W-doped Ru(10-11) (one substitutional W in the topmost layer) by rev-vdW-DF2 -> height of W above the clean surface's top atoms 0.03 Å, displacement of W from the lattice site 0.04 Å, distance from W to the nearest Ru 2.55 Å, Bader charge of W 0.64 e, largest displacement of a host atom 0.02 Å